{"compound": "α-cristobalite SiO₂(101) surface with 4.9 single silanol groups per nm²", "system": "surface O atom (bonded to Si, and to Cr of the adsorbate; 0.4 Å below the adsorbate-free surface's top heavy atom) beside the adsorbed product of the step O-H* + CrO2Cl2 → O-CrO2Cl* + HCl, adsorbate coverage of 0.61 per nm²", "method": "r2SCAN+rVV10", "remark": "the product may have lower forms", "O–Si bond length [Å]": 1.65, "oxygen–chromium bond distance to the adsorbate [Å]": 1.71}
{"compound": "zincblende SiGe", "system": "(Oᵢ + Oᵢ) complex, ordered alloy, charge state 0, Cs symmetry", "method": "HSE06 at r2SCAN's lattice", "smallest bond length r(O–Si) at the defect centre (64-site cell, one-point Brillouin-zone sampling) [Å]": 1.612, "bond length r(O–Si) (2nd shortest at the defect centre, 64-site simulation cell, one k-point) [Å]": 1.615}